* Sb₂Sn₂Te₅ (Cm, No. 8): DFT-PBEsol (remark: without LO-TO splitting) top zone-centre optical mode 130 cm^-1
* methane (C2/c, No. 15), at 2 GPa: HSE06+D3 (remark: without LO-TO splitting) top zone-centre optical mode 3204 cm^-1
* Heusler MnCo2Ti (Fm-3m): DFT-PBEsol (remark: without LO-TO splitting) top zone-centre optical mode 267 cm^-1
* manganese mononitride (P6̄2m, No. 189): DFT-r2SCAN (remark: without LO-TO splitting) top zone-centre optical mode 621 cm^-1
* VSi2 (Fddd): vdW-DF2 (remark: without LO-TO splitting) top zone-centre optical mode 433 cm^-1
* Cs₂Li₂O₄Pt (C2/m, No. 12): r2SCAN+D3(BJ)-ATM (remark: without LO-TO splitting) top zone-centre optical mode 712 cm^-1
* SnGe5 (P3m1), at 3 GPa: DFT (LDA) (remark: without LO-TO splitting) top zone-centre optical mode 295 cm^-1
* Cs2HgI (Cmcm), on the lattice of Cs2HgBr: DFT-PBEsol (remark: without LO-TO splitting) top zone-centre optical mode 84 cm^-1
* As₂BaPd₂ (P4/mmm, No. 123): DFT-PBEsol (remark: without LO-TO splitting) top zone-centre optical mode 221 cm^-1
* Cd3SSeTe (P3m1): PET-OMat-S (machine-learned potential) (remark: without LO-TO splitting) top zone-centre optical mode 196 cm^-1
* In4PAs3 (P-4m2): DFT-PBEsol (remark: without LO-TO splitting) top zone-centre optical mode 299 cm^-1
* CaY2AlO (P4/mmm): DFT-HSE06 (remark: without LO-TO splitting) top zone-centre optical mode 400 cm^-1
* Li₇O₆Ta (R3, No. 146), +1.2% biaxial strain in the (0001) plane: DFT-r2SCAN (remark: without LO-TO splitting) top zone-centre optical mode 747 cm^-1
* In4AsPSb2 (I-4): DFT-PBEsol (remark: without LO-TO splitting) top zone-centre optical mode 298 cm^-1
* Sc2TiN (Immm), on the lattice of Sc2ZrN: DFT-PBEsol (remark: without LO-TO splitting) top zone-centre optical mode 523 cm^-1
* Al₄CoCu (R3̄m, No. 166): DFT-PBEsol (remark: without LO-TO splitting) top zone-centre optical mode 324 cm^-1